First-principles data

| Crystal | Symmetry | System | Method | Remark | Result |
|---|---|---|---|---|---|
| Hf4GeSb7 | Pm, no. 6 | - | r²SCAN | - | adsorption energy of F by r2SCAN -2.283 eV |
| Mn3CoSi4 | R3 | (10-11) surface | r²SCAN | on the MnSi side of (10−11), next to Mn and Si | energy of N2's fragments side by side in r2SCAN -0.69 eV |
| Rb2In2B2P4O18H2 | P-1, no. 2 | - | r²SCAN | - | bulk modulus 63 GPa |
| LuLiS2 | R-3m, no. 166 | - | HSE06 | - | calculated band gap 2.93 eV |
| VCuAl2 | P4/mmm | - | r²SCAN | - | bulk modulus 125 GPa |
| HoRh2Ge2 | I4/mmm | - | r²SCAN | - | formation energy -0.95 eV/atom |
| InSbSe | Pbam | - | r²SCAN | - | density 5.47 g/cm³; energy above competing phases -15 meV/atom; cohesive energy 2.96 eV/atom |
| Hg4BeSe5 | I-4 | - | G0W0 with spin-orbit coupling | - | calculated band gap 0.43 eV |
| PtCs2As2 | Cmcm, no. 63 | (010) facet | HSE06, as a correction to r2SCAN | - | electron affinity by HSE06 0.59 eV; ionisation energy by HSE06 at the most stable face 2.15 eV |
| SnNi2Te2 | P63/mmc, no. 194 | - | r2SCAN+rVV10 | - | volume 20.7 Å³/atom |
| Ta2FeS6 | C2/m, no. 12 | - | r2SCAN+rVV10 | - | density 5.56 g/cm³; energy above competing phases 65 meV/atom; cohesive energy 5.38 eV/atom; states at Fermi level 0.38 per eV per atom |
| ZrTe5 | Cmcm | - | r2SCAN+rVV10 | - | surface energy of the lowest termination of the easiest face 0.14 J/m²; work function of the lowest termination of the easiest face 4.43 eV |